crystal; space group; case; method; remark; result
alpha-KHF2; I4/mcm; Rb substituting for K, 1 in 8; GGA-PBE; -; "computed largest gap near E_F 6.877 eV; computed E_LUMO − E_HOMO 6.877 eV"
Zr3TiO8; I-42m; -; GGA-PBEsol; -; "computed largest gap near E_F 3.384 eV; computed E_LUMO − E_HOMO 3.384 eV"
GeC; P3m1; neutral Ge vacancy (site 4 of 5), 30-atom cell; HSE06 hybrid DFT; doubtful; "computed largest gap near E_F 0.717 eV; total spin moment per cell 2 Bohr magnetons"
Cd4SSe3; P3m1; Se-site Te (Te_Se) (site 2 of 3), 1 out of 12; mBJ; -; "computed largest gap near E_F 1.861 eV; computed E_LUMO − E_HOMO 1.861 eV"